crystal & space group & theory & formation energy per atom [eV atom⁻¹] \\
\hline
Ni2IrPtSi4 & Pm & SevenNet-0 (machine-learned potential) & -0.6 \\